First-principles data

With r2SCAN meta-GGA, we obtain for Ti$_2$SeBr$_4$ (No. 44) (bands: r2scan) a frontier d-electron bandwidth W of 3.83 eV, a largest hopping integral in the frontier d bands of 0.490 eV, a number of dimensions spanned by the strong hopping paths of 2 and a frontier d-level spread of 1.45 eV.

Calculations on Cs$_2$MnF$_5$ (No. 36) (bands: r2scan) with r2SCAN meta-GGA yield a frontier d-electron bandwidth W of 2.29 eV, a largest hopping integral in the frontier d bands of 0.109 eV and a frontier d-level spread of 1.92 eV.

With DFT (PBEsol), we obtain for chromium(III) fluoride (No. 227) a frontier d-electron bandwidth W of 1.05 eV, a largest hopping integral in the frontier d bands of 0.171 eV and a frontier d-level spread of 0.07 eV.

Calculations on K$_2$NaMoF$_6$ (No. 225) (bands: r2scan) with r2SCAN meta-GGA yield a frontier d-electron bandwidth W of 0.16 eV, a largest hopping integral in the frontier d bands of 0.019 eV and a frontier d-level spread of 0.00 eV.

Calculations on Cu$_2$VO$_3$(PO$_4$) (No. 8) with DFT (PBEsol) yield a frontier d-electron bandwidth W of 1.00 eV, a largest hopping integral in the frontier d bands of 0.156 eV and a frontier d-level spread of 0.00 eV.

With DFT (PBEsol), we obtain for V$_2$SBr$_4$ (No. 15) (bands: pbesol) a frontier d-electron bandwidth W of 1.14 eV, a largest hopping integral in the frontier d bands of 0.182 eV and a frontier d-level spread of 0.08 eV.

Calculations on MnScAlO$_4$ (No. 160) (bands: r2scan) with r2SCAN meta-GGA yield a frontier d-electron bandwidth W of 2.35 eV, a largest hopping integral in the frontier d bands of 0.465 eV and a frontier d-level spread of 1.20 eV.

With DFT (PBEsol), we obtain for Cu2ZnO3 (I-4m2) (bands: pbesol) a frontier d-electron bandwidth W of 1.58 eV, a largest hopping integral in the frontier d bands of 0.161 eV and a frontier d-level spread of 0.00 eV.